[DFT-r2SCAN] Sr10N5BrCl4 (space group R-3m): energy separation between the two highest valence bands = 0.00 eV
[DFT-r2SCAN] CaAg2O4 (space group Pbcm): energy separation between the two highest valence bands = 0.00 eV
[DFT-r2SCAN] monoclinic Cd₂(SO₄)(OH)₂ (space group P2₁/c): energy separation between the two highest valence bands = 0.00 eV
[r2SCAN+rVV10] monoclinic C₁₇H₂₀N₂ (space group P2₁): energy separation between the two highest valence bands = 0.00 eV
[r2SCAN+rVV10] Cd2GeSiAs4 (space group I-4): energy separation between the two highest valence bands = 0.15 eV
[DFT-r2SCAN] Tm2H4Se (space group R-3m): energy separation between the two highest valence bands = 1.69 eV
[DFT-r2SCAN] LiZn4As3 (space group R-3m): energy separation between the two highest valence bands = 0.00 eV
[DFT-r2SCAN] rhombohedral NaLi₂AlF₆ (space group R3): energy separation between the two highest valence bands = 0.00 eV
[r2SCAN+rVV10] tetragonal Na₄USe₅ (space group I4/m): energy separation between the two highest valence bands = 0.14 eV
[r2SCAN+rVV10] orthorhombic Ba₂ZnSb₂ (space group Ibam): energy separation between the two highest valence bands = 0.00 eV
[DFT-r2SCAN] triclinic Ho₃AuO₆ (space group P1̄): energy separation between the two highest valence bands = 0.25 eV
[r2SCAN+rVV10] tetragonal Sr₈P₅Cl (space group I4̄): energy separation between the two highest valence bands = 0.00 eV
[DFT-r2SCAN] monoclinic Na₂Ca₃B₅O₈(SO₄)₂(OH)₂Cl (space group C2/c): energy separation between the two highest valence bands = 0.00 eV
[r2SCAN+rVV10] monoclinic C₄₀H₂₆Br₂ (space group C2): energy separation between the two highest valence bands = 0.52 eV
[DFT-r2SCAN] monoclinic CsAgAc₂F₈ (space group P2/m): energy separation between the two highest valence bands = 0.54 eV
[DFT-r2SCAN] orthorhombic Sr₃B₂N₄ (space group Immm): energy separation between the two highest valence bands = 0.73 eV
[r2SCAN+rVV10] triclinic C₂₄H₂₆Br₂Si₂ (space group P1̄): energy separation between the two highest valence bands = 0.81 eV
[r2SCAN+rVV10] Zn2TeSe (space group P3m1): energy separation between the two highest valence bands = 0.00 eV
[DFT-r2SCAN] monoclinic CsRb₂GaO₃ (space group C2/m): energy separation between the two highest valence bands = 0.00 eV
[DFT-r2SCAN] Sm3OSF5 (space group Pm): energy separation between the two highest valence bands = 0.00 eV
[DFT-r2SCAN] monoclinic ordered Rb₁.₅K₀.₅ZnPb (space group Pm): energy separation between the two highest valence bands = 0.45 eV
[r2SCAN+rVV10] monoclinic TaS₄ (space group C2/c): energy separation between the two highest valence bands = 0.98 eV
[DFT-r2SCAN] 2H-LiNbSe₂ (space group P6₃/mmc): energy separation between the two highest valence bands = 0.51 eV
[DFT-r2SCAN] monoclinic CeTaO₄Br (space group C2/m): energy separation between the two highest valence bands = 0.56 eV